Computed values

G0W0@ωB97X-D3(BJ)//ωB97X-D3(BJ) gives gaseous ZrCpF2 (name: (cyclopentadienyl)difluorozirconium) (remark: not checked against measurements) a binding energy of occupied level 7, counted from the highest, with levels of like energy grouped of 13.9 eV, a binding energy of occupied level 8, counted from the highest, with levels of like energy grouped of 13.9 eV, a binding energy of occupied level 9, counted from the highest, with levels of like energy grouped of 14.2 eV, a binding energy of occupied level 10, counted from the highest, with levels of like energy grouped of 14.3 eV, a binding energy of occupied level 11, counted from the highest, with levels of like energy grouped of 14.3 eV and a binding energy of occupied level 12, counted from the highest, with levels of like energy grouped of 14.7 eV.
G0W0@ωB97X-D3(BJ)//ωB97X-D3(BJ) gives gaseous ZrCl4(OMe2) (name: tetrachloro(dimethyl ether)zirconium) (remark: not checked against measurements) a binding energy of occupied level 7, counted from the highest, with levels of like energy grouped of 12.5 eV, a binding energy of occupied level 8, counted from the highest, with levels of like energy grouped of 12.6 eV, a binding energy of occupied level 9, counted from the highest, with levels of like energy grouped of 13.0 eV, a binding energy of occupied level 10, counted from the highest, with levels of like energy grouped of 13.3 eV, a binding energy of occupied level 11, counted from the highest, with levels of like energy grouped of 14.3 eV and a binding energy of occupied level 12, counted from the highest, with levels of like energy grouped of 14.9 eV.